Computed values

With PBEsol, we obtain for ordered LiMg0.5Hg0.5F3 (space group R3) (remark: without LO-TO splitting) a highest optical phonon frequency at Γ of 436 1/cm.
Calculations on CdAl2 (space group Fm-3m) with HSE06 yield an elastic stiffness coefficient c44 of 18.00 GPa and a VRH Poisson's ratio of 0.442.
With r2SCAN+D3(BJ), we obtain for TeSe2 (space group C2) (-2.25% biaxial strain in the (010) plane, other dimensions held) a strain energy of 7.283 meV per atom and a half-trace of the in-plane stress tensor (compression negative) of -1.834 GPa.
With PET-OMat-S (machine-learned potential), we obtain for MgYNi2Bi2 (space group P-3m1) (remark: without LO-TO splitting) a highest optical phonon frequency at Γ of 229 1/cm.
Calculations on CrB-type YSi (space group Cmcm) (-1.6% uniaxial strain along [100]) with r2SCAN+D3(BJ)-ATM yield a volume of 21.3 Å³ per atom.
Calculations on Y3TiO (space group Pm-3m) with r2SCAN yield a total magnetic moment per atom of 0.61 μB/atom.
With SevenNet-l3i5 (machine-learned potential), we obtain for Ba2Sn3O8 (space group C2/m) (+0.75% biaxial strain in the (001) plane) (remark: without LO-TO splitting) a highest optical phonon frequency at Γ of 580 1/cm.
With r2SCAN, we obtain for HfTiSb (space group P4/nmm) a volume of 20.1 Å³ per atom.